Computed values

* W on S's site in free-standing monolayer WS2 (2H) under 2% biaxial tension: rev-vdW-DF2 (remark: such values missed their lab check) (+/0) thermodynamic transition level above the valence band edge 0.39 eV, (+/0) thermodynamic transition level below the conduction band edge 1.06 eV, position of the +1/0 defect transition level relative to E_vac -5.48 eV, (0/-) thermodynamic transition level above the valence band edge 1.51 eV, (0/-) thermodynamic transition level below the conduction band edge -0.06 eV, position of the 0/-1 defect transition level relative to E_vac -4.36 eV
* (0001) surface of fluorinated α-Al2O3, 15.3 F atoms/nm², ligand transfer F* + Zn(CH3)2 → CH3* + ZnF(CH3), which hands CH3 to a top Al atom (originally bonded to 3 O and 3 F), simulation cell with a 1.37 nm² cross-section parallel to the surface: transition-state theory on HSE06-D3(BJ)//r2SCAN+rVV10 (remark: r2SCAN+rVV10 missed its lab check on barriers; a surface atom is also pulled from its site; the products lie above the transition state) log10 of the rate per vacant site in s⁻¹ for barrier crossing from the gas phase, 1 Torr and 150 °C -17.0, log10 of the rate per vacant site in s⁻¹ for barrier crossing from the gas phase, 1 Torr and 250 °C -13.3, log10 of the rate per vacant site in s⁻¹ for barrier crossing from the gas phase, 1 Torr and 350 °C -10.8, log10 of the rate coefficient in s⁻¹ for crossing the activation barrier from the adsorbed state, 150 °C -10.0, log10 of the rate coefficient in s⁻¹ for crossing the activation barrier from the adsorbed state, 250 °C -5.7, log10 of the rate coefficient in s⁻¹ for crossing the activation barrier from the adsorbed state, 350 °C -2.7
* Mg at the coincidence-site-lattice (CSL) interface of Cu(111) and trigonal Ta2N(0001) with Ta termination, one solute atom per 0.72 nm², with Ta2N strained -1.2% and -1.2% to fit a 13:9 surface-cell match at 13.9° rotation: RPBE (remark: the same calculation in r2SCAN missed its lab check; an idealized interface, with no sites tried inside the Ta2N; the conductor would break within itself first) Rice-Wang change in work of separation per solute atom, solute on the Ta2N fracture surface (negative if embrittling) 0.03 eV
* dried amorphous SiO2 surface exposing strained Si sites (free OH density 1.4 nm⁻²), reaction O-H* + HfCl4 → O-HfCl3* + HCl at a full inhibitor layer of butanethiol (bound by BuSH → C4H9S* + H*; 0.7 per nm²), 1.45 nm² supercell, gas pressure 10 Pa: transition-state theory on optB88-vdW//r2SCAN+rVV10 (remark: not checked against measurements; one patch of a glass that a learned potential made; the slab has a lower form; with estimated vibrations) kB T² d ln k/dT for the reaction from the adsorbed state at 250 °C 0.72 eV, log10 of the first-order rate constant for reaction of the adsorbed species, in s⁻¹, at 250 °C 6.2, log10(k_−1/s⁻¹) for the reverse step at 250 °C 11.8, log10 of the reaction probability at 250 °C -1.3
* the aqueous cleavage of the Si-N bond of Si(OH)-NH at a corner of the cage Si4(NH)6, whose other corners bear H (a cluster model of silicon nitride) by HF, 3 further explicit waters, etchant at 1 mol/L, an alternative to the lowest path found, associative path: LC-ωPBE-D3(BJ)/SMD//B3LYP-D4 (remark: this method missed its lab check; ωB97M-V's Si-N barriers are far below those from measured etch rates) ΔG‡ at 25 °C (maximum rise in G from the reactants or any prior minimum) 56.6 kJ mol⁻¹
* gas-phase reaction [SiMe2]2 → 2 SiMe2: a collision-limit estimate on r2SCAN-D4//PBE0-D3(BJ) (remark: not checked against measurements) upper bound on log10(k∞/s⁻¹) at 200 °C -9.0, upper bound on log10(k∞/s⁻¹) at 300 °C -4.1, upper bound on log10(k∞/s⁻¹) at 400 °C -0.6
* gaseous FeCl2⁻, anion of: iron dichloride: ωB97M-V//ωB97X-D3(BJ) 2S+1 (ground state) 4
* wurtzite AlN doped with 8.33% Nd on the cation sites, zero stress, single Al44Nd4N48 SQS, lowest-energy unconstrained switching path found, 48 f.u. reversed: r2SCAN (remark: not checked against measurements) transition-state energy for polarization switching, relative to the initial polar state 60.1 meV per formula unit
* C15 YIr2, r2SCAN-optimized geometry: r2SCAN with spin–orbit coupling + Boltzmann transport with a constant mean free path (remark: the same calculation in r2SCAN missed its lab check; the mean Hall coefficient's sign depends on the scattering that is assumed) 295 K Hall concentration (unsigned, from the mean Hall coefficient) 32.5 ×10²² cm⁻³, Hall-effect mobility at 295 K per nm of carrier mean free path 0.0653 cm²/(V s)
* cubic GaP, B_{P} defect, defect charge -2, carrier-phonon scattering not included: r2SCAN + T-matrix and Boltzmann transport (remark: this method missed its lab check on dopants that give free carriers; the defect's scattering is probably a little low) defect density threshold for 10% suppression of κph at T = 300 K 3.7e+19 cm^-3, defect density threshold for 50% suppression of κph at T = 300 K 6e+20 cm^-3
* gaseous GeCl2I2, name: dichlorodiiodogermane: binary-encounter-Bethe (BEB) theory on Hartree-Fock orbitals with an ωB97M-V threshold (remark: not checked against measurements) 70 eV total electron ionisation (EI) cross-section 18.3 Å², 100 eV total electron ionisation (EI) cross-section 17.1 Å², 200 eV total electron ionisation (EI) cross-section 12.7 Å², 500 eV total electron ionisation (EI) cross-section 7.08 Å², 1000 eV total electron ionisation (EI) cross-section 4.19 Å²
* Ir [Fm-3m, no. 225], O_{i} defect, at 1 bar O2, assuming no compound formation: RPBE on rescaled r2SCAN geometries (remark: the same calculation in r2SCAN missed its lab check on heats of solution) log10 of the oxygen solubility (atoms per host atom) at 100 °C -40.4, log10 of the oxygen solubility (atoms per host atom) at 400 °C -24.5, log10 of the oxygen solubility (atoms per host atom) at 800 °C -17.1
* pyrite-type NiAs2, r2SCAN-optimized geometry: PBEsol + Boltzmann transport with a constant mean free path (remark: the same calculation in r2SCAN missed its lab check) 295 K Hall concentration (unsigned, from the mean Hall coefficient) 0.717 ×10²² cm⁻³, Hall-effect mobility at 295 K per nm of carrier mean free path 3.13 cm²/(V s)
* Σ3 (111) symmetric tilt grain boundary about the [1-10] axis in CsCl-type RuAl, with Mn substituting for Ru, solute concentration per unit boundary area: 6.49 nm⁻²: LDA magnetic moment at the Mn solute site 2.45 μ_B
* the gas-phase dissociative ionization e⁻ + GeH3(iPr) → GeH3⁺ + iPr + 2 e⁻: r2SCAN-D4//ωB97X-D3(BJ) (remark: not checked against measurements) thermochemical threshold at 0 K 10.88 eV
* AlH3(N(CH3)3)* → AlH2(N(CH3)3)* + H* on Ru(0001): RPBE//rev-vdW-DF2 (remark: this method puts whole depositions too far uphill) reaction energy at infinite separation of the adsorbed species -0.02 eV
* free pair of neutral gallium and bismuth atoms, lowest potential curve found, separated-atom asymptote set to zero: scalar-relativistic r2SCAN (remark: not checked against measurements; lacks spin-orbit coupling, which matters here) interaction energy at a separation of 1.1 Å 133.9 eV, interaction energy at a separation of 1.2 Å 84.53 eV, interaction energy at a separation of 1.3 Å 53.92 eV, interaction energy at a separation of 1.4 Å 34.55 eV, interaction energy at a separation of 1.5 Å 22.05 eV, interaction energy at a separation of 1.6 Å 13.89 eV
* β-Si3N4 (0001) slab with 6.0 surface NH2 and 6.0 surface NH per square nanometer, etch step (*N)2(*NH)SiF + HF(g) → (*N)(*NH)SiF2 + *NH (HF breaking the Si-N back bond (to *N)), simulation cell with a 1.50 nm² cross-section parallel to the surface: r2SCAN+rVV10 length of the newly formed Si-F bond in the product 1.60 Å, length of the newly formed N-H bond in the product 1.01 Å
* addition reaction WO2Cl2 + HCl → WO(OH)Cl3 in the gas phase: ωB97M-V//ωB97X-D3(BJ) (remark: not checked against measurements; part of the path wasn't followed, so the barrier may be higher) 298 K activation enthalpy for the singlet channel measured from the separated-reactant asymptote 37.5 kJ mol⁻¹
* gas-phase reaction SnH3(NEt2) → SnH2(NEt2) + H: PBE0-D3(BJ) r(Sn-H), leaving ligand, reactant geometry 1.719 Å, total WMBO to the leaving ligand 0.91, compliance-based force constant of the bond that breaks 208 N/m, q_Bader(LG), reactant (LG = leaving group) -0.36 e, vertical electronic dissociation energy (unrelaxed fragments) 304 kJ mol⁻¹
* bixbyite In2O3, Cr_{In} defect, C2-symmetric In site, charge +1, 2 unpaired electrons, no free-carrier scattering, 1e20 defects/cm³: r2SCAN + T-matrix and Boltzmann transport (remark: this method missed its lab check on dopants that give free carriers; the defect's scattering is probably a little low; leaves out scattering by the defect's spin or reorientation) LTC at 300 K with a 20 nm boundary MFP 3.56 W/(m K), LTC at 300 K with a 100 nm boundary MFP 5.93 W/(m K), LTC at 300 K with a 1000 nm boundary MFP 10.0 W/(m K)
* wurtzite GaN [P6_3mc, no. 186], As_{N} defect, q = 0: r2SCAN (remark: such values missed their lab check) initial-state ΔEB(N 1s) w.r.t. perfect crystal (avg. of 9 atoms at r = 3.3 Å from defect center, lower-valued of 2 site types at this r) -0.03 eV, N 1s BE(defective) − BE(pristine), initial state only, single atom, higher-valued of 2 kinds of site at 3.3 Å from the defect centre 0.00 eV, initial-state N 1s core-level shift ΔEB with respect to the perfect crystal for the atom at 5.2 Å from the defect centre 0.06 eV
* a free-standing (110) film of 10 cation layers cut from anatase (I41/amd) TiO2, bare: LDA on r2SCAN+rVV10 geometries (remark: not checked against measurements) surface energy σ (mean of both faces) 1.4 J m-2, abs(E_vac(top face) − E_vac(bottom face)) 0.00 eV
* Mo(CH3)Cl3 adsorbed on Mo(110): RPBE//rev-vdW-DF2 (remark: the same calculation in rev-vdW-DF2 missed its lab check; a bond is so stretched that an adsorbate may be little more than its pieces) ΔEf [Mo(s), CH4(g), HCl(g), H2(g) reference] -2.42 eV
* non-crystalline In–Ga–Zn oxide with [In]:[Ga]:[Zn] = 1:1:4, O atom (bonded to 3 Zn; 2.20 Å from the defect) at an O vacancy holding two H (charge +2; as one H on metal and a hydroxyl; the missing O was bonded to 4 Zn; nearest metals Zn at 2.0 Å, Zn at 2.3 Å, Zn at 2.3 Å, Zn at 2.3 Å and Zn at 3.5 Å): LAK on r2SCAN geometries (remark: such values missed their lab check; a learned potential made the glass) C_Q (e²qQ/h) of ¹⁷O 3.56 MHz
* MeOH adsorbed on Si(111), with one CH3 on each top Si atom, adsorbed without dissociation, 0.87/nm²: RPBE-D3//r2SCAN+rVV10 (remark: not checked against measurements) adsorbate binding energy Eb (more negative = stronger binding) -0.18 eV
* an adatom of H on free-standing monolayer arsenene (buckled honeycomb): HSE06 (remark: not checked against measurements) neutral defect formation energy referenced to H2 gas 1.11 eV
* zircon-type HfSiO4, P_{Si} defect, charge 0, spin 1/2, about C2 symmetry, nucleus: Si with 4 O at 1.62 to 1.63 Å, 5.5 Å from the atom with the most spin, mean of 2 alike: r2SCAN on HSE06 geometries (remark: this charge is never the stable one) integrated spin magnetization in the atom's Voronoi volume 0.001 electrons
* the product complex of the gas-phase ligand exchange Ir(hfac)(CO)2 + AlH3 → IrH(CO)2 + AlH2(hfac), singlet; hfac: hexafluoroacetylacetonate: PBE0-D3(BJ)//ωB97X-D3(BJ) (remark: not checked against measurements) 298 K enthalpy referenced to the isolated reactants -284.3 kJ mol⁻¹
* an isolated pair of neutral K and Ni atoms, lowest electronic state found, classical scattering by the repulsive part of the potential, by centre-of-mass energy: scalar-relativistic LDA (remark: not checked against measurements) σm at 100 eV 2.99 Å², σm at 300 eV 1.81 Å², σm at 1000 eV 0.983 Å², σm at 3000 eV 0.479 Å²
* Al-substituted 4H-SiC (P63mc, 2.78% of C atoms replaced, dopant density 1.3×10²¹ cm⁻³), periodic supercell, dopant charge state q = 0, k site next to 4 Si, undoped r2SCAN cell parameters, site point group 3m, SOC not included: TASK on r2SCAN geometries (remark: not checked against measurements; another form is close in energy, and other methods may prefer it) calculated mean energy of the third-lowest minority-spin impurity band in the gap (above the valence band edge) 1.87 eV, calculated bottom of the third-lowest minority-spin impurity band in the gap (above the valence band edge) 1.56 eV, calculated top of the third-lowest minority-spin impurity band in the gap (above the valence band edge) 2.11 eV, filling of the third-lowest minority-spin impurity band in the gap 19 %, share on Al of the third-lowest minority-spin impurity band in the gap 20 %, share on Al's neighbors of the third-lowest minority-spin impurity band in the gap 32 %
* interstitial O in amorphous InGaZnO4, at a site where it rests at charge 0 as a peroxide ion, with O bonded to In at 2.24 Å, In at 2.25 Å, In at 2.30 Å, and O bonded to Ga at 2.09 Å, Ga at 2.32 Å: DD-PBE0 (remark: a learned potential made the glass; not checked against measurements, and a related check on crystals missed; one site in one model) (0/2-) thermodynamic transition level below the conduction band edge 1.48 eV, (0/2-) thermodynamic transition level above the valence band edge 1.82 eV